amorphous InGaZnO4 of low density (5.24 g/cm³), O atom (neighbours Ga at 1.98 Å (which has 5 O), Ga at 2.05 Å (4 O), In at 2.08 Å (3 O); 2.33 Å from the defect) at an O vacancy with one H 2.5 Å away (charge 0; as H on metal; the missing O was bonded to 1 In, 1 Ga and 1 Zn; the metals nearest to the vacant site are In at 2.0 Å, Zn at 2.2 Å, In at 2.6 Å, Ga at 3.1 Å and Zn at 3.1 Å); LAK on r2SCAN geometries (remark: a learned potential made the glass; this form is never the stable one in HSE06); Ns↑ − Ns↓ in the atom's PAW sphere: 0.003 electrons; p spin population ρp inside the atom's PAW sphere: 0.058 electrons
a-InGaZnO (In:Ga:Zn = 5:1:6), O atom (neighbours Zn at 2.02 Å (which has 4 O), In at 2.05 Å (4 O), In at 2.07 Å (4 O); 2.67 Å from the defect) at an O vacancy (charge +1; the missing O was bonded to 2 In and 2 Zn; nearest metals Zn at 2.1 Å, In at 2.1 Å, Zn at 2.2 Å, In at 2.3 Å and Ga at 3.7 Å); r2SCAN (remark: a learned potential made the glass; the structure isn't a minimum in HSE06; it may ionize in a larger cell; this form is never the stable one in HSE06); Ns↑ − Ns↓ in the atom's PAW sphere: 0.010 electrons; p spin population ρp inside the atom's PAW sphere: 0.092 electrons
Ga2O3 (amorphous), Ga atom (neighbours O at 1.82, 1.85 and 1.93 Å; nearest metal Ga at 2.61 Å; 3.27 Å from the defect) with the most spin in its sphere at an O vacancy holding one H (charge 0; as H on metal; the missing O was bonded to 3 Ga; nearest metals Ga at 1.5 Å, Ga at 2.0 Å, Ga at 3.0 Å, Ga at 3.2 Å and Ga at 3.3 Å); LAK on r2SCAN geometries (remark: a learned potential made the glass; this form is never the stable one in HSE06); Ns↑ − Ns↓ in the atom's PAW sphere: 0.105 electrons; p spin population ρp inside the atom's PAW sphere: 0.100 electrons; d spin density integrated over the atom's PAW sphere: 0.014 electrons
Ga-Zn-O in the amorphous phase (Ga:Zn at. ratio 1:1), O atom (neighbours Ga at 1.85 Å (which has 3 O), Ga at 1.87 Å (4 O), Zn at 1.94 Å (4 O); 2.4 Å from the defect) at an O vacancy with one H 3.2 Å away (charge 0; as H on metal; the missing O was bonded to 2 Ga and 1 Zn; the metals nearest to the vacant site are Ga at 1.6 Å, Zn at 1.7 Å, Zn at 2.6 Å, Ga at 3.1 Å and Ga at 3.2 Å); r2SCAN (remark: a learned potential made the glass; this form is never the stable one in HSE06); Ns↑ − Ns↓ in the atom's PAW sphere: 0.002 electrons; p spin population ρp inside the atom's PAW sphere: 0.038 electrons
In-Zn-O in the amorphous phase (In:Zn at. ratio 1:2), In atom (neighbours O at 2.06, 2.10, 2.12, 2.18 and 2.23 Å; nearest metal Zn at 3.11 Å; 2.41 Å from the defect) at an O vacancy holding one H (charge 0; as H on metal; the missing O was bonded to 1 In and 3 Zn; nearest metals Zn at 2.0 Å, Zn at 2.3 Å, Zn at 2.3 Å, In at 2.4 Å and Zn at 2.7 Å); r2SCAN (remark: a learned potential made the glass; it may ionize in a larger cell; this form is never the stable one in HSE06); Ns↑ − Ns↓ in the atom's PAW sphere: 0.001 electrons; p spin population ρp inside the atom's PAW sphere: 0.000 electrons; d spin density integrated over the atom's PAW sphere: 0.002 electrons
Ga-Zn-O in the amorphous phase (Ga:Zn at. ratio 1:2), Ga atom (neighbours O at 1.83, 1.83, 1.87 and 1.89 Å; nearest metal Ga at 2.93 Å; 4.3 Å from the defect) at an O vacancy with one H 2.9 Å away (charge 0; as H on metal; the missing O was bonded to 1 Ga and 3 Zn; the metals nearest to the vacant site are Zn at 1.7 Å, Zn at 1.9 Å, Ga at 3.4 Å, Zn at 3.4 Å and Ga at 3.6 Å); LAK on r2SCAN geometries (remark: a learned potential made the glass; this form is never the stable one in HSE06); Ns↑ − Ns↓ in the atom's PAW sphere: 0.001 electrons; p spin population ρp inside the atom's PAW sphere: 0.000 electrons; d spin density integrated over the atom's PAW sphere: 0.000 electrons
a-InGaZnO (In:Ga:Zn = 1:1:2), In atom (neighbours O at 2.06, 2.12, 2.14 and 2.37 Å; nearest metal Zn at 2.80 Å; 1.93 Å from the defect) with the most spin in its sphere at an O vacancy with one H 3.1 Å away (charge 0; as H on metal; the missing O was bonded to 2 Ga and 1 Zn; the metals nearest to the vacant site are In at 1.9 Å, Zn at 2.2 Å, Ga at 2.7 Å, In at 3.0 Å and Ga at 3.1 Å); HSE06 on r2SCAN geometries (remark: a learned potential made the glass; it may ionize in a larger cell; this form is never the stable one in HSE06); Ns↑ − Ns↓ in the atom's PAW sphere: 0.153 electrons; p spin population ρp inside the atom's PAW sphere: 0.076 electrons; d spin density integrated over the atom's PAW sphere: 0.010 electrons
Ga-Zn-O in the amorphous phase (Ga:Zn at. ratio 2:1), Zn atom (neighbours O at 1.97, 1.97, 2.10 and 2.10 Å; nearest metal Ga at 2.84 Å; 3.76 Å from the defect) at an O vacancy holding one H (charge 0; as H on metal; the missing O was bonded to 2 Ga and 1 Zn; nearest metals Zn at 1.7 Å, Ga at 1.8 Å, Ga at 2.2 Å, Zn at 3.8 Å and Zn at 3.8 Å); LAK on r2SCAN geometries (remark: a learned potential made the glass; the structure isn't a minimum in HSE06; it may ionize in a larger cell; this form is never the stable one in HSE06); Ns↑ − Ns↓ in the atom's PAW sphere: 0.005 electrons; p spin population ρp inside the atom's PAW sphere: 0.001 electrons; d spin density integrated over the atom's PAW sphere: 0.003 electrons
a-InGaZnO (In:Ga:Zn = 1:3:2), O atom (neighbours Ga at 1.82 Å (which has 3 O), Ga at 1.89 Å (4 O), Zn at 2.00 Å (3 O); 2.74 Å from the defect) with the most spin in its sphere at an O vacancy with one H 4.2 Å away (charge 0; as H on metal; the missing O was bonded to 2 In and 1 Ga; the metals nearest to the vacant site are Ga at 1.9 Å, Zn at 1.9 Å, Zn at 2.3 Å, In at 3.1 Å and Ga at 3.8 Å); r2SCAN (remark: a learned potential made the glass; this form is never the stable one in HSE06); Ns↑ − Ns↓ in the atom's PAW sphere: 0.008 electrons; p spin population ρp inside the atom's PAW sphere: 0.103 electrons
In-Ga-O in the amorphous phase (In:Ga at. ratio 1:1), In atom (neighbours O at 2.09, 2.10, 2.14, 2.21 and 2.30 Å; nearest metal Ga at 3.13 Å; 2.06 Å from the defect) at an O vacancy (charge +1; the missing O was bonded to 1 In and 2 Ga; nearest metals Ga at 1.6 Å, In at 2.1 Å, Ga at 2.8 Å, In at 3.4 Å and Ga at 3.5 Å); r2SCAN (remark: a learned potential made the glass); Ns↑ − Ns↓ in the atom's PAW sphere: 0.029 electrons; p spin population ρp inside the atom's PAW sphere: 0.028 electrons; d spin density integrated over the atom's PAW sphere: 0.013 electrons
a-InGaZnO (In:Ga:Zn = 1:4:1), H atom (neighbours Ga at 1.64 Å (which has 3 O), In at 2.20 Å (5 O); nearest O at 2.59 and 2.75 Å) at an O vacancy holding one H (charge 0; as H on metal; the missing O was bonded to 1 In and 2 Ga; nearest metals Ga at 1.7 Å, Ga at 1.9 Å, In at 2.4 Å, Ga at 3.4 Å and Zn at 3.5 Å); HSE06 on r2SCAN geometries (remark: a learned potential made the glass; it may ionize in a larger cell; this form is never the stable one in HSE06); Ns↑ − Ns↓ in the atom's PAW sphere: 0.025 electrons
amorphous In-Ga-Zn oxide (In:Ga:Zn = 1:3:6), Zn atom (neighbours O at 1.94, 1.97, 1.98, 2.16 and 2.37 Å; nearest metal Zn at 2.91 Å; 4.36 Å from the defect) at an O vacancy holding one H (charge 0; as H on metal; the missing O was bonded to 1 In, 1 Ga and 2 Zn; nearest metals Ga at 1.9 Å, Zn at 2.0 Å, Zn at 2.3 Å, In at 2.8 Å and Ga at 3.6 Å); HSE06 on r2SCAN geometries (remark: a learned potential made the glass; it may ionize in a larger cell; this form is never the stable one in HSE06); Ns↑ − Ns↓ in the atom's PAW sphere: 0.005 electrons; p spin population ρp inside the atom's PAW sphere: 0.005 electrons; d spin density integrated over the atom's PAW sphere: 0.001 electrons
Ga-Zn-O in the amorphous phase (Ga:Zn at. ratio 5:1), H atom (neighbours Zn at 1.73 Å (which has 3 O), Ga at 1.81 Å (3 O); nearest O at 2.55 and 2.77 Å) at an O vacancy holding one H (charge 0; as H on metal; the missing O was bonded to 2 Ga and 1 Zn; nearest metals Ga at 1.6 Å, Ga at 1.9 Å, Zn at 2.3 Å, Ga at 3.0 Å and Ga at 3.3 Å); LAK on r2SCAN geometries (remark: a learned potential made the glass; this form is never the stable one in HSE06); Ns↑ − Ns↓ in the atom's PAW sphere: 0.065 electrons
a-InGaZnO (In:Ga:Zn = 10:1:1), O atom (neighbours Ga at 1.85 Å (which has 4 O), In at 2.05 Å (4 O), In at 2.46 Å (6 O); 3.06 Å from the defect) at an O vacancy (charge +1; the missing O was bonded to 3 In; nearest metals In at 2.2 Å, In at 2.3 Å, In at 2.8 Å, Zn at 3.6 Å and In at 3.7 Å); r2SCAN (remark: a learned potential made the glass; it may ionize in a larger cell; this form is never the stable one in HSE06); Ns↑ − Ns↓ in the atom's PAW sphere: 0.005 electrons; p spin population ρp inside the atom's PAW sphere: 0.050 electrons
In2O3 (amorphous), O atom (neighbours In at 2.10 Å (which has 5 O), In at 2.10 Å (4 O), In at 2.26 Å (5 O), In at 2.34 Å (5 O); 2.89 Å from the defect) at an O vacancy holding one H (charge 0; as H on metal; the missing O was bonded to 4 In; nearest metals In at 2.4 Å, In at 2.5 Å, In at 2.5 Å, In at 2.5 Å and In at 2.6 Å); r2SCAN (remark: a learned potential made the glass; it may ionize in a larger cell; this form is never the stable one in HSE06); Ns↑ − Ns↓ in the atom's PAW sphere: 0.006 electrons; p spin population ρp inside the atom's PAW sphere: 0.044 electrons
a-InGaZnO (In:Ga:Zn = 5:1:3), O atom (neighbours Ga at 1.79 Å (which has 3 O), In at 2.04 Å (4 O), Zn at 2.09 Å (3 O); 1.66 Å from the defect) at an O vacancy holding one H (charge 0; as H on metal; the missing O was bonded to 1 Ga and 2 Zn; nearest metals Zn at 1.6 Å, Zn at 2.0 Å, Ga at 2.3 Å, In at 3.1 Å and Ga at 3.4 Å); r2SCAN (remark: a learned potential made the glass; it may ionize in a larger cell; this form is never the stable one in HSE06); Ns↑ − Ns↓ in the atom's PAW sphere: 0.007 electrons; p spin population ρp inside the atom's PAW sphere: 0.064 electrons